Task: estimate the r²SCAN result for Ta2N3 in Ia-3.
Answer: shear modulus of elasticity 81 GPa and E 221 GPa

Task: estimate the r²SCAN result for the dysprosium protactinium oxide DyPaO4 in P4/mmm, No. 123 (remark: 4f moments left out).
Answer: net magnetic moment μ 0.00 μ_B/atom

Task: estimate the HSE06 result for the barium calcium titanium oxide BaCaTi2O6 in Amm2, No. 38.
Answer: computed band-gap energy 3.66 eV

Q: What does r2SCAN+rVV10 give for Al2 Ba1 O7 Sb2(0001) surface in R32, No. 155 (remark: may be polar)?
A: The γ_surf is 1.91 J/m².

Q: What does r²SCAN give for intermetallic Ca2Ag5 in Ibam, No. 72?
A: The net magnetic moment μ is 0.00 μ_B/atom.

Task: estimate the r²SCAN result for intermetallic CaNi31 in I4/mmm, No. 139.
Answer: net magnetic moment μ 0.68 μ_B/atom

Q: What does r2SCAN+rVV10 give for the barium sulfide BaS in Pm-3m, No. 221?
A: The computed band-gap energy is 1.87 eV.
Experiment gives BaS (rock salt, Fm-3m) a band gap of 3.8 eV (indirect).

Task: estimate the r2SCAN+rVV10 result for the (221) face of lanthanum aluminum oxide La3AlO6 in Cmc21, No. 36 (remark: may be polar).
Answer: γ_surf 1.19 J/m²

Task: estimate the a hydrogen-like model (on r2SCAN's band mass) result for interstitial Zn in BaSrO2 in R-3m (remark: a hydrogen-like estimate).
Answer: donor ionisation energy EC − ED calculated with DD-RSH-CAM 0.01 eV and depth of the deepest CTL from the closest band edge (DD-RSH-CAM functional) 0.03 eV

Q: What does BEEF-vdW, on RPBE's structures give for the (10-14) face of titanium vanadium carbide TiVC2 in R-3m, No. 166?
A: The E_ads(H) from BEEF-vdW is 0.03 eV, the E_ads of OH (BEEF-vdW) is -0.18 eV and the difference in adsorption energies (H minus OH) at the BEEF-vdW level is 0.21 eV.

Task: estimate the r²SCAN result for Ba3 Ge1 O4 in Pmn21, No. 31.
Answer: average volume per atom 20.4 Å³/atom

Task: estimate the r2SCAN+D4 result for the tantalum sulfide Ta7S12 in C2/m, No. 12.
Answer: shear modulus of elasticity 35 GPa and E 90 GPa

Task: estimate the r²SCAN result for NiIr3B3 in R-3.
Answer: heat of formation -0.22 eV per atom

Task: estimate the r2SCAN+rVV10 result for the hafnium zirconium oxide Hf7ZrO16 in P1, No. 1.
Answer: average volume per atom 11.1 Å³/atom

Task: estimate the r2SCAN+DMFT at 600 K with a fixed double counting result for intermetallic Fe2CoSn3 in Cmmm, No. 65 (double counting: fixed, kelvin: 600).
Answer: spectral weight on magnetic ions normalised to the total at the poorer edge of the DMFT energy gap, assigned 0 if there is no gap or a broad band sets it 0.00 %

Task: estimate the r2SCAN+U result for B4 Ni7 O16 U1 in Pnnm, No. 58 (remark: the magnetic order is undecided).
Answer: net magnetic moment μ 0.00 μ_B/atom